Simulation summary

Task: estimate the HISS result for an As vacancy near the interface of Al2O3 on As-terminated GaAs(001) (3.6 Å into the GaAs from interface 1, the upper As-terminated (001) face of GaAs against Al2O3, at a site bonded to 4 Ga) (remark: one site in one model; a metastable level in HSE06; the same calculation in HSE06 missed its lab check).
Answer: trap energy E_T − E_V for the +3/+2 transition, with respect to the GaAs valence band 0.44 eV

Task: estimate the HSE06 result for a •As≡Ga3 dangling bond with the As replaced by O, near the interface of HfO2 on GaAs(110) (1.1 Å into the GaAs from interface 2, the lower (110) face of GaAs against HfO2) (remark: one site in one model; the defect moves or rebonds away from this site; includes a wider rearrangement of the stack; this method missed its lab check).
Answer: trap energy E_T − E_V for the 0/-2 transition, with respect to the GaAs valence band 0.64 eV

Task: estimate the TASK result for phosphorus vacancy in the vicinity of the interface between a pseudomorphic In0.5Ga0.5P layer and GaAs(001) (3.5 Å into the In0.5Ga0.5P from interface 1, at a site bonded to 2 Ga + 2 In) (remark: one site in one model; the same calculation in HSE06 missed its lab check).
Answer: trap energy E_T − E_V for the +1/0 transition, with respect to the GaAs valence band 0.70 eV and trap energy E_T − E_V for the 0/-1 transition, with respect to the GaAs valence band 0.81 eV